First-principles data

Q: What does DFT-HSE06 give for an O vacancy in a stack of monoclinic HfO2(010) sandwiched between TiN(001) electrodes (distance to the outermost electrode plane 4.4 Å, interface 1, in HfO2 (monoclinic), coordination 4 Hf, sheet density 9.4×10¹³ cm⁻²) (remark: one site in one model)?
A: The number of electrons transferred from the defect to the electrode (Bader) is 0.02 and the shortest Hf-Hf distance across the vacancy is 3.17 Å.

Q: What does LAK give for N_i in the W(110)/a-HfO2/W(110) stack with 6.2 excess O per nm² (distance to the outermost electrode plane 1.3 Å, interface 1, sheet density 8.8×10¹³ cm⁻²) (remark: one site in one model)?
A: The number of electrons transferred from the defect to the electrode (Bader) is -1.42 and the atoms-in-molecules (AIM) net charge on the nitrogen atom is -1.71 e.

Task: estimate the DFT-r2SCAN result for substitutional F at the O site in orthorhombic Hf0.5Zr0.5O2 between TiN(111) electrodes with an excess of 5.6 O per nm² (6.3×10¹³ defects/cm² in orthorhombic Hf0.5Zr0.5O2, on sites bonded to 2 Hf and 1 Zr, 3.8 Å from the electrode's outermost atomic layer at interface 1) (remark: one site in one model).
Answer: number of electrons transferred from the defect to the electrode (Bader) 0.31, atoms-in-molecules (AIM) net charge on the fluorine atom -0.81 e and shortest interatomic distance from the F atom to a bonded neighbor, Hf 2.08 Å

Q: What does LAK give for oxygen vacancy in TaN(001)/a-HfO2/TaN(001) stack with 4.8 extra O atoms per nm² (2.0 Å from the terminating plane of the electrode at interface 1, local bonding 2 Hf + 1 Ta, density per area 8.0×10¹³ cm⁻²) (remark: one site in one model; includes another atom's leaving its site; only metastable here)?
A: The number of electrons transferred from the defect to the electrode (Bader) is 1.19.